DFT-PBEsol predicts that an N atom in an interstitial site of the asymmetric 70° (10 -6 -4 1)/(8 -6 -2 -9) GB in hcp Ru (site no. 2 of 130 in order of increasing energy from a machine-learning potential, 0.99 solutes per nm²) (remark: not checked against measurements) has a segregation energy vs. lowest-energy bulk site in Ru (E_seg < 0: bound) of -1.96 eV.